First-principles data

Crystal, Method, Remark, Result
amorphous Si₂₃.₈Al₁₅.₂O₄₂.₁N₁₈.₉, r2SCAN+rVV10, a learned potential made the glass, mass density (ρ) 2.835 g cm⁻³; Young modulus 141.480 GPa; average number of nearest neighbors per cation 4.137; bond length averaged over all bonds 1.737 angstrom; energy of formation -2.365 eV atom⁻¹
amorphous Si55Ca36Mg9 oxide, r2SCAN+rVV10, a learned potential made the glass, mass density (ρ) 2.749 g cm⁻³; Young modulus 72.984 GPa; average number of nearest neighbors per cation 4.825; bond length averaged over all bonds 2.011 angstrom; energy of formation -3.148 eV atom⁻¹
"amorphous germanium-antimony-sulfur (32 at.% Ge, 37 at.% Sb and 31 at.% S)", r2SCAN+rVV10, a learned potential made the glass, mass density (ρ) 4.777 g cm⁻³; Young modulus 34.969 GPa; CN_avg 3.043; bond length averaged over all bonds 2.563 angstrom; energy of formation -0.029 eV atom⁻¹
amorphous (La₀.₅₄Y₀.₂₄Al₀.₂₂)₂O₃, r2SCAN+rVV10, a learned potential made the glass, mass density (ρ) 5.46 g cm⁻³
amorphous B-Si-O (cation ratio B:Si = 56:44), r2SCAN+rVV10, a learned potential made the glass, mass density (ρ) 2.061 g cm⁻³; Young modulus 39.822 GPa; average number of nearest neighbors per cation 3.436; bond length averaged over all bonds 1.495 angstrom; energy of formation -2.728 eV atom⁻¹
amorphous tin-selenium (8 at.% Sn and 92 at.% Se), r2SCAN+rVV10, a learned potential made the glass, mass density (ρ) 4.38 g cm⁻³
amorphous Si-Al-Sc-Ti-O (cation ratio Si:Al:Sc:Ti = 52:19:19:10), a learned potential, -, mass density (ρ) 2.650 g cm⁻³; atomic number density 72.317 atoms/nm³; coordination number averaged over all cations 4.431
amorphous Hf66Sr34 oxynitride with 14% N, r2SCAN+rVV10, a learned potential made the glass, mass density (ρ) 7.678 g cm⁻³; Young modulus 97.083 GPa; average number of nearest neighbors per cation 6.099; bond length averaged over all bonds 2.280 angstrom; energy of formation -3.290 eV atom⁻¹
amorphous Ti-Al-O (cation ratio Ti:Al = 71:29), r2SCAN+rVV10, a learned potential made the glass, mass density (ρ) 3.71 g cm⁻³
amorphous ITO (In:Sn = 70:30), r2SCAN+rVV10, a learned potential made the glass, mass density (ρ) 6.72 g cm⁻³
amorphous Zr36Cu25Al21Ta18, r2SCAN, a learned potential made the glass, mass density (ρ) 8.070 g cm⁻³; CN_avg 12.293; bond length averaged over all bonds 2.932 angstrom; energy of formation -0.106 eV atom⁻¹
amorphous Ga-Sn-O (cation ratio Ga:Sn = 60:40), r2SCAN+rVV10, a learned potential made the glass, mass density (ρ) 5.92 g cm⁻³
amorphous Al73Ti27 oxide, r2SCAN+rVV10, a learned potential made the glass, mass density (ρ) 3.386 g cm⁻³; Young modulus 148.468 GPa; average number of nearest neighbors per cation 4.878; bond length averaged over all bonds 1.853 angstrom; energy of formation -3.232 eV atom⁻¹
amorphous Si₂₅.₇Y₁₂.₇O₄₃.₇N₁₇.₉, a learned potential, -, mass density (ρ) 3.556 g cm⁻³; atomic number density 76.468 atoms/nm³; coordination number averaged over all cations 4.838
amorphous Al-Si-Ta-O (cation ratio Al:Si:Ta = 66:24:10), a learned potential, -, mass density (ρ) 3.331 g cm⁻³; atomic number density 77.712 atoms/nm³; coordination number averaged over all cations 4.412
amorphous Hf₂₂.₅Zr₁₀.₈La₅.₄O₃₄.₃N₂₇, r2SCAN+rVV10, a learned potential made the glass, mass density (ρ) 8.081 g cm⁻³; Young modulus 134.962 GPa; average number of nearest neighbors per cation 5.949; bond length averaged over all bonds 2.200 angstrom; energy of formation -2.785 eV atom⁻¹
amorphous AsSe₆S₃, r2SCAN+rVV10, a learned potential made the glass, mass density (ρ) 3.611 g cm⁻³; Young modulus 11.964 GPa; CN_avg 2.103; bond length averaged over all bonds 2.295 angstrom; energy of formation 0.071 eV atom⁻¹
amorphous Ta-La-Nb-O (cation ratio Ta:La:Nb = 51:34:15), r2SCAN+rVV10, a learned potential made the glass, mass density (ρ) 6.916 g cm⁻³; Young modulus 85.159 GPa; average number of nearest neighbors per cation 6.339; bond length averaged over all bonds 2.191 angstrom; energy of formation -3.285 eV atom⁻¹
"amorphous iron-chromium-boron (70 at.% Fe, 15 at.% Cr and 15 at.% B)", r2SCAN, a learned potential made the glass, mass density (ρ) 7.26 g cm⁻³
amorphous Zn-In-Ga-Si-O (cation ratio Zn:In:Ga:Si = 33:29:28:10), r2SCAN+rVV10, a learned potential made the glass, mass density (ρ) 5.614 g cm⁻³; Young modulus 100.720 GPa; average number of nearest neighbors per cation 4.708; bond length averaged over all bonds 1.992 angstrom; energy of formation -1.930 eV atom⁻¹
amorphous Ta70La30 oxide, r2SCAN+rVV10, a learned potential made the glass, mass density (ρ) 7.52 g cm⁻³
amorphous Si₂₉.₇Y₈.₄O₄₁.₅N₂₀.₄, r2SCAN+rVV10, a learned potential made the glass, mass density (ρ) 3.301 g cm⁻³; Young modulus 123.281 GPa; average number of nearest neighbors per cation 4.526; bond length averaged over all bonds 1.880 angstrom; energy of formation -2.468 eV atom⁻¹
amorphous Ge29Ga14Se40Te17, r2SCAN+rVV10, a learned potential made the glass, mass density (ρ) 4.89 g cm⁻³
amorphous Si-B-O (cation ratio Si:B = 61:39), r2SCAN+rVV10, a learned potential made the glass, mass density (ρ) 2.114 g cm⁻³; Young modulus 46.713 GPa; average number of nearest neighbors per cation 3.602; bond length averaged over all bonds 1.537 angstrom; energy of formation -2.816 eV atom⁻¹